DFT results

DFT-HSE06 run on NbSeI(110) surface [F-43m], thickness t = 9.4 Å (remark: doubtful: it includes the strain energy of another functional's geometry) finished: surface formation energy = 0.6 J/m2
r2SCAN+SOC run on Pt8Ti [I4/mmm] finished: average DOS within approximately ±0.4 eV of the Fermi level = 0.815 states/eV per atom
rVV10 run on WNbTa2S8 [Pmm2], neutral vacancy on the Ta sublattice (site 2 of 2), 24-atom supercell finished: average DOS within approximately ±0.4 eV of the Fermi level = 0.539 states/eV per atom
optPBE-vdW run on 4Hc-TaSe2, Hf at the Ta position (site 1 of 2), sublattice concentration 1/16 (remark: doubtful: it includes the strain energy of another functional's geometry) finished: ΔE_sub = -0.9 eV
DFT-PBEsol run on WPt3Cu2 [P4/mmm], (101) surface, 8.0 Å film finished: work function = 5.3 eV
TM run on tetragonal Na3SbS4 [P-421c] (remark: doubtful: it includes the strain energy of another functional's geometry) finished: ΔEf = -0.9 eV atom⁻¹
HISS+SOC run on TaRuSi [P21/m], (010) surface, 5.6 Å film finished: work function = 4.7 eV
DFT-PBEsol run on TaMg2N3 [C2/m] (remark: without LO-TO splitting) finished: highest-frequency Γ mode without LO–TO splitting = 713 cm⁻¹
r2SCAN+rVV10 run on AlTi4N3 MAX phase, Cr at the Al position, dopant: Cr, 25% (remark: doubtful: the moment doesn't fit the electron count, so bands are partly filled on this k-mesh) finished: total spin magnetic moment of the cell = 3.253 μ_B, maximum spin magnetic moment on a single atom = 3.173 μ_B
DFT-HSE06 run on ScRh3Si7 [R-3c], Ge substituting for Si (8-fold site), 1 in 28 (remark: doubtful: it includes the strain energy of another functional's geometry) finished: ΔE_sub = 0.4 eV
BLYP run on IrCoNi2Al4 [I4mm], neutral Al vacancy (site 1 of 2), 32-atom cell, from the pure elements (remark: doubtful: it includes the strain energy of another functional's geometry) finished: energy of formation = 1.5 eV
DFT-r2SCAN run on Ta2ZnO6(100) surface [Imm2], thickness t = 5.6 Å finished: surface formation energy = 0.9 J/m2
LDA+U+SOC run on CuGd3O6 [P-1] finished: net magnetic moment μ = 2.1 μ_B/atom
DFT (LDA) run on MoGeO4 [I41md] (remark: doubtful: it includes the strain energy of another functional's geometry) finished: ΔEf = -2.0 eV atom⁻¹
GFN1-xTB (tight binding) run on SiGe [P1] finished: theoretical maximum gap around the Fermi energy = 0.326 eV, theoretical energy gap between occupied and unoccupied states = 0.326 eV [experiment: Si0.5Ge0.5 (alloy, amorphous): optical gap = 1.43 eV (film, hydrogenated a-Si,Ge:H, about 50 at.% Ge, magnetron sputtered, Tauc plot)]
DFT (LDA) run on GaAlCu2Ag2Ti2 [P-4m2] (remark: doubtful: it includes the strain energy of another functional's geometry) finished: excess enthalpy over a mechanical mixture of F-43m TiAgCuAl and F-43m TiAgCuGa = -2.227 meV per atom
DFT-r2SCAN run on Al2Ga6P5As3 [Pm], neutral P interstitial, 32-atom supercell finished: largest displacement magnitude among host-lattice atoms = 1.086 Å
DFT-r2SCAN run on Pt2WTiSi4 [P4/mmm], neutral vacancy on the Pt sublattice (next to 2 Pt, 8 Si and 4 W), 32-atom supercell finished: average DOS within approximately ±0.4 eV of the Fermi level = 0.483 states/eV per atom
OFR2 run on Zn2BaAsSb [P4/nmm] (remark: doubtful: it includes the strain energy of another functional's geometry) finished: ΔEf = -0.6 eV atom⁻¹
DFT-HSE06 run on Si2GeN4(010) surface [P21/m], thickness t = 7.4 Å finished: theoretical lowest direct bandgap = 2.267 eV
DD-r2SCANH run on Na3LiH12Si8O24 [P1] finished: theoretical bandgap = 9.7 eV
DD-r2SCANH run on TlLiNa2Cl6 [R3], neutral Na-on-Tl antisite defect, 40-atom supercell (remark: doubtful) finished: theoretical maximum gap around the Fermi energy = 3.901 eV
SOGGA run on Ru2W [C2/c], Hf at the W position, sublattice concentration 1/16 finished: average DOS within approximately ±0.4 eV of the Fermi level = 0.804 states/eV per atom
HISS run on Al3Ru2Mg(110) surface [P4/mmm], thickness t = 8.7 Å finished: theoretical bandgap = 0.0 eV